First-principles data

the reaction CH3N* → CH2N* + H* on Al/Ir-terminated IrAl(110) was studied in RPBE//rev-vdW-DF2, where its transition-state energy relative to the adsorbed reactant equals 0.89 eV.